Crystal  Space group  Theory  Remark  Result
K2Nd2PaSe6  C2/m  r2SCAN+rVV10  -  total mag. moment w/o 4f contribution 1 μB per formula unit; magnetic polarization J with 4f moments omitted 0.032 T
DyFeGe₂O₇  C2/m  r2SCAN+U  -  total mag. moment w/o 4f contribution 0.00 μB per formula unit
NdScSi  I4/mmm  r²SCAN  -  total mag. moment w/o 4f contribution 0.99 μB per formula unit; magnetic polarization J with 4f moments omitted 0.16 T; spin polarization P at EF (%, excl. 4f moments) 44
Tm2CuB4O10  P21/c  r²SCAN  -  total mag. moment w/o 4f contribution 1 μB per formula unit; magnetic polarization J with 4f moments omitted 0.078 T
Cs₂TmNpSe₄  P2/m  r2SCAN+rVV10  -  total mag. moment w/o 4f contribution 4 μB per formula unit; magnetic polarization J with 4f moments omitted 0.18 T
Pr₅GeSi₂  I4/mcm  r²SCAN  -  total mag. moment w/o 4f contribution 0.97 μB per formula unit; magnetic polarization J with 4f moments omitted 0.051 T; spin polarization P at EF (%, excl. 4f moments) 41
Dy₂Cu(SO₄)₂(TeO₃)₂  P1̄  r2SCAN+U  -  total mag. moment w/o 4f contribution 0.00 μB per formula unit
Ruddlesden–Popper SrTb₂Fe₂O₇  -  r2SCAN+U  -  total mag. moment w/o 4f contribution 0.00 μB per formula unit
Pm₇RhBr₁₂  R3̄  r2SCAN+rVV10  4f levels left out  total mag. moment w/o 4f contribution 0.00 μB per formula unit; spin polarization P at EF (%, excl. 4f moments) 91
Nd₂Co₅B₂  Cmcm  r²SCAN  -  total mag. moment w/o 4f contribution 1.58 μB per formula unit; magnetic polarization J with 4f moments omitted 0.16 T; spin polarization P at EF (%, excl. 4f moments) -5
TbCu3Fe4O12  Im-3  r2SCAN+U  -  total mag. moment w/o 4f contribution 0.00 μB per formula unit
Nd3OsO7  Cmcm  r²SCAN  -  total mag. moment w/o 4f contribution 0.00 μB per formula unit
Sr₂Pb₂HoCu₃O₈  P2₁/c  r²SCAN  -  total mag. moment w/o 4f contribution 0.00 μB per formula unit
A-site-ordered perovskite DyCu₃Mn₄O₁₂  -  r2SCAN+U  4f levels left out  total mag. moment w/o 4f contribution 10.00 μB per formula unit; magnetic polarization J with 4f moments omitted 0.61 T; spin polarization P at EF (%, excl. 4f moments) 100
Pr₅Ga₃  I4/mcm  r²SCAN  -  total mag. moment w/o 4f contribution 0.50 μB per formula unit; magnetic polarization J with 4f moments omitted 0.025 T; spin polarization P at EF (%, excl. 4f moments) 16
Er₂MnC₄  P1̄  r²SCAN  -  total mag. moment w/o 4f contribution 0.00 μB per formula unit
Pr₂Co₁₅Ga₂  R3̄m  r²SCAN  -  total mag. moment w/o 4f contribution 23.90 μB per formula unit; magnetic polarization J with 4f moments omitted 1.10 T; spin polarization P at EF (%, excl. 4f moments) -51
Sr2TmReO6  Fm-3m  r²SCAN  4f levels left out  total mag. moment w/o 4f contribution 2 μB per formula unit; magnetic polarization J with 4f moments omitted 0.17 T; spin polarization P at EF (%, excl. 4f moments) 100
Nd₂Fe₁₅Co₂  R3̄m  r²SCAN  -  total mag. moment w/o 4f contribution 42.08 μB per formula unit; magnetic polarization J with 4f moments omitted 1.84 T; spin polarization P at EF (%, excl. 4f moments) -53
Nd₈CoGa₃  P6₃mc  r²SCAN  -  total mag. moment w/o 4f contribution 0.05 μB per formula unit; magnetic polarization J with 4f moments omitted 0.002 T; spin polarization P at EF (%, excl. 4f moments) 43
Sm-type elemental terbium  -  r²SCAN  -  total mag. moment w/o 4f contribution 0.00 μB per formula unit
ThCr2Si2-type NdCo₂P₂  -  r²SCAN  -  total mag. moment w/o 4f contribution 1.74 μB per formula unit; magnetic polarization J with 4f moments omitted 0.27 T; spin polarization P at EF (%, excl. 4f moments) 15
Nd₃NiAlS₇  P6₃  r²SCAN  -  total mag. moment w/o 4f contribution 0.00 μB per formula unit
filled skutterudite NdFe₄Sb₁₂  -  r²SCAN  -  total mag. moment w/o 4f contribution 0.00 μB per formula unit